{"compound": "clean (111) surface of copper", "system": "reaction [C2H4S2]H* + Ru(EtCp)2 → [C2H4S2]Ru(EtCp)* + EtCpH (Ru(EtCp)2 = bis(ethylcyclopentadienyl)ruthenium) at a full inhibitor layer of 1,2-ethanedithiol (bound by ethanedithiol → C2H5S2* + ½ H2; 6.1 per nm²), less one molecule per cell,, 1.48 nm² cell", "method": "rev-vdW-DF2//r²SCAN+rVV10", "remark": "not checked against measurements; a higher saddle may lie on the way; an unconfirmed saddle; the reference layer relaxed to a lower form", "apparent activation energy relative to the separated reactants [eV]": 0.62, "activation energy from the adsorbed state [eV]": 1.37}
{"compound": "clean (0001) surface of ruthenium", "system": "inhibitor layer of benzenethiol (bound by PhSH → C6H5S* + ½ H2), 1.57 nm² cell", "method": "rev-vdW-DF2//r²SCAN+rVV10", "remark": "r2SCAN+rVV10 missed its lab check on layers' densities and losses", "saturation packing density, limited by available sites or by a loss of over 2.0 eV in energy gain relative to the first molecule [molecules per nm²]": 1.9}
{"compound": "amorphous Si3N4 with 4.3 NH2 and 4.3 NH per nm²", "system": "reaction N-H* + Hf(NMe2)4 → N-Hf(NMe2)3* + HNMe2 (Hf(NMe2)4 = tetrakis(dimethylamido)hafnium) at a full inhibitor layer of (3-aminopropyl)triethoxysilane (bound by APTES → SiC9H22NO3* + H*; 1.7 per nm²), less one molecule per cell,, 1.16 nm² cell, gas at 10 Pa", "method": "transition-state theory on optB88-vdW//r²SCAN+rVV10", "remark": "not checked against measurements; its edge-sharing tetrahedra may be unusually reactive; one patch of a glass that a learned potential made; the slab has a lower form; with estimated vibrations", "log10(net TOF / s⁻¹) at 150 °C, without competing reactions": 2.0, "log10(net TOF / s⁻¹) at 250 °C, without competing reactions": 0.1, "log10(net TOF / s⁻¹) at 350 °C, without competing reactions": -1.2}
{"compound": "TiN(111), with a full layer of NH in the places of the next N", "system": "(cyclopentadienyl)tris(dimethylamido)hafnium adsorbed, 0.93 nm² cell", "method": "r²SCAN+rVV10", "adsorption-induced change in cell dipole moment, positive with the positive end outward [e Å]": 0.00, "work function change ΔΦ on adsorption [eV]": 0.00, "adsorption-energy ZPE correction [eV]": 0.04, "harmonic entropy change of adsorption, ΔS_ads(250 °C, 1 bar) [J/(mol K)]": -218}